non-crystalline In2O3, In atom (bonded to 5 O and 1 H; to 5 O without the defect; 2.03 Å from the defect) at interstitial H (charge -1; as H on metal; nearest metals In at 1.8 Å, In at 2.0 Å, In at 3.1 Å, In at 3.4 Å and In at 3.4 Å) by DFT-r2SCAN (remark: not checked against measurements; a learned potential made the glass; usually not the lowest form at this charge; includes a lasting rearrangement of the glass; without the cell's charged background, about 0.2 eV higher per unit of positive charge; with the core hole its sign may differ) -> In 1s BE shift (initial state only) vs. mean In BE of the defect-free film 0.10 eV, initial-state In 1s core-level shift (CLS) from the same atom's binding energy in the pristine structure 0.05 eV
amorphous InGaZnO4 with a low mass density of 5.24 g cm⁻³, In atom (bonded to 5 O; 2.66 Å from the defect) at interstitial H (charge +1; as a hydroxyl; nearest metals Zn at 2.4 Å, In at 2.5 Å, In at 2.7 Å, In at 2.7 Å and Zn at 3.6 Å) by DFT-r2SCAN (remark: not checked against measurements; a learned potential made the glass; without the cell's charged background, about 0.2 eV higher per unit of positive charge; with the core hole its sign may differ) -> In 1s BE shift (initial state only) vs. mean In BE of the defect-free film -0.08 eV, initial-state In 1s core-level shift (CLS) from the same atom's binding energy in the pristine structure 0.13 eV